Computed values

A surface N atom (bonded to H and 3 Ga; level with the adsorbate-free surface's top heavy atom) beside the adsorbed product of the step H2 → H* + H* (H2 dissociates at a bond to H) on clean GaN(10-10) (θ = 1.01 nm⁻²) was studied in r2SCAN+rVV10 (remark: the product may have lower forms), where its bond length N-H equals 1.02 Å, its shortest bond length N-Ga equals 1.93 Å and its longest bond length N-Ga equals 1.98 Å.